HSE06 run on CrS4ScZn in Imma, (110) face, outermost layer a half layer of Zn, subsurface S, from the bulk band edges finished: electron affinity = 4.3 eV
HSE06 run on hexagonal zinc telluride in P6_3mc, (10-10) face, outermost layer ZnTe, subsurface ZnTe, from the bulk band edges finished: electron affinity = 3.3 eV [lab value: ZnTe (F-43m): electron affinity = 3.5 eV (approximate value)]
r²SCAN run on BaFeH8Mg2 in P-3m1, (10-10) face, outermost layer MgH2, subsurface 2 H, from the bulk band edges finished: electron affinity = 2.2 eV
r²SCAN run on LiYbO2 (lithium ytterbium oxide) in I4_1/amd, (103) face, outermost layer Li, subsurface O and O, from the bulk band edges finished: electron affinity = 4.1 eV
HSE06 run on K2MnF4 in I4/mmm, (101) surface, ending in half a plane of F over K, from the bulk band edges finished: electron affinity = 0.3 eV
HSE06 run on BaO6TiU in P2_1/c, (011) face, outermost layer Ba, subsurface O, O and TiO, from the bulk band edges finished: electron affinity = 2.5 eV
r2SCAN+rVV10 run on Ca8Sb6Sr in R-3, (11-23) face, outermost layer 3 Ca, subsurface 3 Sb, from the bulk band edges finished: electron affinity = 1.9 eV
HSE06 run on MnFe(BO3)2 in P-1, (11-1) surface, ending in 2 O over MnFeB2O2, from the bulk band edges finished: electron affinity = 5.6 eV
HSE06 run on Cr2K2O8Pb in R-3m, (01-12) face, outermost layer O, subsurface K, from the bulk band edges finished: electron affinity = 3.5 eV
HSE06 run on 3R-copper aluminum dioxide, (01-12) face, outermost layer O, subsurface CuAl, from the bulk band edges finished: electron affinity = 2.3 eV
r2SCAN+rVV10 run on SnS in Cmcm, (021) surface, ending in S over Sn, from the bulk band edges finished: electron affinity = 4.6 eV [lab value: SnS (Pnma): electron affinity = 3.65 eV (single crystal, 300 K, XPS and IPES)]
r²SCAN run on Ba3Ir(CN)3 in P63/m, (11-20) surface, ending in N (out of BaN) over Ba, N, C, Ba (out of BaN) and BaCN, from the bulk band edges finished: electron affinity = 1.4 eV
HSE06 run on spinel tritin tetranitride, (111) face, outermost layer a half layer of Sn, subsurface Sn and 3 N, from the bulk band edges finished: electron affinity = 4.4 eV
r²SCAN run on Ag2InBS4 in I-4, (102) surface, ending in S over Ag2InBS2, from the bulk band edges finished: electron affinity = 4.4 eV
r²SCAN run on Ca2O2S2Sn in C2/m, (001) face, outermost layer S, subsurface Ca, from the bulk band edges finished: electron affinity = 2.4 eV
HSE06 run on Bi2Se5Sr2 in P-3m1, (0001) face, outermost layer Se, subsurface Bi, from the bulk band edges finished: electron affinity = 4.9 eV